Computed values

reaction Hf(CH3)2Cp2* → Hf(cyclo[CCHCHCHCH])(CH3)2(Cp)* + H* on Hf/N-terminated HfN(100) by harmonic transition-state theory on rev-vdW-DF2 (remark: this method missed its lab check on barriers; an adsorbed state has a lower form, perhaps behind a barrier; the saddle has no imaginary mode on a rigid slab) -> log10 of the forward rate constant in s⁻¹ (200 °C) 5.8, log10 of the forward rate constant in s⁻¹ (300 °C) 6.7, log10 of the forward rate constant in s⁻¹ (400 °C) 7.4
ZrSi2 [Cmcm], Hf on Si's site, the lowest of the inequivalent sites by PBEsol on r²SCAN geometries (remark: not checked against measurements) -> solution energy (against bulk Hf and bulk Si) 1.40 eV